DFT results

DFT-HSE06 run on AlGa3N3P (R3m), +1% biaxial strain in the (0001) plane finished: calculated minimum direct band gap = 0.987 eV
GW (G₀W₀@PBEsol) run on Cd2ICl3 (Cm) finished: calculated E_g = 3.78 eV